{"compound": "ZnTe", "space_group": "F-43m", "system": "Al on Zn's site next to N on Te's site, charge 0, C3v symmetry, local vibrational mode: the 2nd highest of 4 found about its light atoms, 2-fold degenerate", "method": "DFT (r2SCAN)", "remark": "further local modes may be missing", "isotopic shift in harmonic frequency on replacing the defect's ¹⁴N with ¹⁵N [1/cm]": -14.0}
{"compound": "Sn on Ga's site with added H near the interface of amorphous HfO2 on amorphous InGa3Zn2O8", "system": "1.2 Å into the amorphous InGa3Zn2O8 from interface 1", "method": "DFT (r2SCAN)", "remark": "one site in one model; this method missed its lab check", "equilibrium O-H bond length, charge state +2 [Å]": 0.979, "oxygen–hydrogen harmonic stretching wavenumber, charge state +2 [1/cm]": 3506, "anharmonic O-H stretch wavenumber, charge state +2 [1/cm]": 3274, "harmonic ω(O-D) at charge state +2 [1/cm]": 2552, "anharmonic ν(O-D), q = +2 [1/cm]": 2430}
{"compound": "the aqueous cleavage of the Si-N bond of SiF3-N(CH3)SiH3 (a cluster model of SiCN) by HF", "system": "3 further explicit waters, etchant at 1 mol/L, associative path", "method": "LC-ωPBE-D3(BJ)/SMD//B3LYP-D4", "remark": "this method missed its lab check; ωB97M-V's Si-N barriers are far below those from measured etch rates", "overall free-energy barrier ΔG‡ (25 °C, largest climb from the reactants or any earlier minimum) [kJ/mol]": 49.3, "per-bond log10 TST rate (rate in s⁻¹) for 1 M etchant at T = 25 °C": 4.2}
{"compound": "fluorine substituting for oxygen in amorphous gallium zinc oxide with Ga:Zn = 1:5", "system": "per-site values, averaged", "method": "DFT (r2SCAN)", "remark": "a learned potential made the glass; not checked against measurements; a lower hop is often missed; one hop doesn't show how mobile it is", "lowest barrier to a single site-to-site hop of F, q = +1 [eV]": 1.30}
{"compound": "amorphous In-Zn-O with In:Zn = 1:1", "system": "Zn atom (bonded to 5 O and 1 H; to 4 O without the defect; 1.99 Å from the defect) at interstitial H (charge -1; as H on metal; nearest metals In at 1.9 Å, Zn at 2.0 Å, In at 2.2 Å, In at 3.0 Å and In at 3.4 Å)", "method": "DFT (r2SCAN)", "remark": "not checked against measurements; a learned potential made the glass; usually not the lowest form at this charge; includes a lasting rearrangement of the glass; without the cell's charged background, about 0.2 eV higher per unit of positive charge; with the core hole its sign may differ", "Zn 1s BE shift (initial state only) vs. mean Zn BE of the defect-free film [eV]": -0.20, "initial-state Zn 1s core-level binding energy shift relative to the same atom in the defect-free structure [eV]": -0.03}
{"compound": "hydroxylated monoclinic HfO2(-111), with 2.3 terminal OH and 2.3 bridging OH per nm²", "system": "reaction O-H* + BCl3 → O-BCl2* + HCl (first ligand exchange), 1.31 nm² cell", "method": "r2SCAN+rVV10", "remark": "this method missed its lab check on barriers; a higher saddle may lie on the way; other bonds change too; the path ends above the lowest product, and the step's own rise may be far lower; the saddle may be that of another motion", "overall barrier for reaction and desorption, taken as the largest uphill energy difference from any earlier to any later state [eV]": 1.21}
{"compound": "gaseous LuI2", "system": "name: lutetium diiodide", "method": "binary-encounter-Bethe (BEB) theory on G0W0 levels//ωB97X-D3(BJ)", "remark": "not checked against measurements", "total cross section for ionization by electron impact at 50 eV [Å²]": 15.9, "total cross section for ionization by electron impact at 70 eV [Å²]": 15.7, "total cross section for ionization by electron impact at 100 eV [Å²]": 14.5, "total cross section for ionization by electron impact at 200 eV [Å²]": 11.0, "total cross section for ionization by electron impact at 500 eV [Å²]": 6.58, "total cross section for ionization by electron impact at 1000 eV [Å²]": 4.18}
{"compound": "the gas-phase silylation MoO2F2 + Si2Cl6 → MoO2(SiCl3)F + SiCl3F", "method": "ωB97X-D3(BJ)", "entropy change from separated reactants to the transition state on the singlet potential energy surface at 298 K and 1 bar [J/(mol K)]": -191.2, "zero-point vibrational energy contribution to the enthalpy of activation from separated reactants along the singlet path [kJ/mol]": 2.8}
{"compound": "α-cristobalite SiO2(101) surface with 4.9 single silanol groups per nm²", "system": "C atom (in C13H17O4Zr; bonded to H, 2 C and Zr; C-C 1.49 to 1.53 Å, C-Zr 2.30 Å) of the adsorbed product of the step O-Zr(MeCp)2(OMe)* + O3 → O-Zr(MeCp)(OMe)(MeCpO3)* (earlier: Zr(MeCp)2Me(OMe) binds at O-H and loses Me as CH4), surface coverage 0.61 nm⁻²", "method": "HSE06 ΔSCF on r2SCAN+rVV10 geometries", "remark": "its lab check passed, but had no case like this; the product may have lower forms", "EB(C 1s) (adsorbate-free surface E_vac = 0, calibrated to one experimental line) [eV]": 289.71}
{"compound": "amorphous mixed oxide of indium, gallium and zinc in the atomic proportions 10:1:1", "system": "O atom (bonded to 2 In and 1 Ga; 3.32 Å from the defect) at an O vacancy (charge +2; the missing O was bonded to 2 In and 1 Zn; nearest metals Zn at 1.9 Å, In at 2.2 Å, In at 2.3 Å, In at 3.2 Å and In at 3.5 Å)", "method": "LAK on r2SCAN geometries", "remark": "such values missed their lab check; a learned potential made the glass", "¹⁷O NMR quadrupolar coupling parameter C_Q [MHz]": 3.85}
{"compound": "zincblende silicon carbide", "system": "Cr replacing C (Cr_C), 1 × 10²⁰ defects per cm³ in the +2 charge state, 2 unpaired spins each, chromium displaced to an interstitial-like position next to its vacated site, excluding scattering by free carriers", "method": "PBEsol (partly with r2SCAN force constants) + T-matrix and Boltzmann transport", "remark": "the same calculation in r2SCAN missed its lab check on dopants that give free carriers; leaves out scattering by the defect's spin or reorientation; may not be converged in the phonon mesh; from a small supercell, whose images affect the defect strongly; the force constants are rough; sensitive to a small gap between the defect's levels", "LTC at 300 K with the defect modelled solely by its mass difference ΔM [W/(m·K)]": 270}
{"compound": "HfZrO4 (HZO)", "space_group": "No. 2", "system": "Mn replacing Hf (Mn_Hf), chemically ordered alloy", "method": "DFT (r2SCAN)", "local magnetic moment on the Mn atom in charge state +1, within its PAW sphere [μB]": 2.89, "local magnetic moment on the Mn atom in charge state 0, within its PAW sphere [μB]": 2.92, "local magnetic moment on the Mn atom in charge state -1, within its PAW sphere [μB]": 3.74, "local magnetic moment on the Mn atom in charge state -2, within its PAW sphere [μB]": 4.52}
{"compound": "zincblende cadmium telluride", "space_group": "No. 216", "system": "vacancy–H defect pair (V_Te–H_i), most stable geometry for each charge state", "method": "hybrid DFT (HSE06)", "remark": "the pair may not be bound; not checked against measurements", "charge-state transition level (+1/+3) referenced to the VBM [eV]": 0.09, "pressure coefficient of ε(+3/+1) − EV [meV/GPa]": -197, "linear pressure coefficient of E_CBM − ε(+3/+1) [meV/GPa]": 283}
{"compound": "wurtzite aluminum nitride", "system": "Ge–vacancy defect pair (Ge_Al–V_N), M_tot = 0 μ_B at q = -2, M_tot = 1 μ_B at q = -3", "method": "HSE06 + one-dimensional multiphonon theory", "remark": "such values missed their lab check badly, and real capture can be far faster", "electron capture cross section by direct multiphonon emission at 300 K for the defect in charge state -2 [cm²]": 6.9e-20, "electron capture cross section by direct multiphonon emission at 150 K for the defect in charge state -2 [cm²]": 5.2e-21, "electron capture cross section by direct multiphonon emission at 450 K for the defect in charge state -2 [cm²]": 2.1e-19, "Cn (300 K, direct multiphonon capture, defect charge q = -2 before capture) [cm³/s]": 1.5e-12, "thermal activation energy of σn near 300 K, electron capture at q = -2 [eV]": 0.08}
{"compound": "gaseous In(vinyl)2", "system": "name: divinylindium", "method": "G0W0@ωB97X-D3(BJ)//ωB97X-D3(BJ)", "remark": "not checked against measurements", "binding energy of occupied level 7, counted from the highest, with levels of like energy grouped [eV]": 13.8, "binding energy of occupied level 8, counted from the highest, with levels of like energy grouped [eV]": 14.1, "binding energy of occupied level 9, counted from the highest, with levels of like energy grouped [eV]": 15.2, "binding energy of occupied level 10, counted from the highest, with levels of like energy grouped [eV]": 15.7, "binding energy of occupied level 11, counted from the highest, with levels of like energy grouped [eV]": 18.5, "binding energy of occupied level 12, counted from the highest, with levels of like energy grouped [eV]": 18.6}
{"compound": "short-circuited TiN(111)/Hf0.5Zr0.5O2(001)/TiN(111) capacitor with a polar Pca2_1 film and N-terminated electrodes", "system": "8 cation planes thick, ordered alloy, rock-salt TiN strained to fit the film, abrupt single-domain model, polarization counted from cubic fluorite, with 1/2 O added and 1/2 H added for each outermost cation at its top interface, polarized toward the top interface, planes counted from the interface that the polarization points away from", "method": "r2SCAN+rVV10", "remark": "not checked against measurements; an electrode reconstructed", "layer-resolved density of states at EF for cation layer 7 [per eV per cation]": 3.9e-05, "layer-resolved density of states at EF for cation layer 8 [per eV per cation]": 0.00067}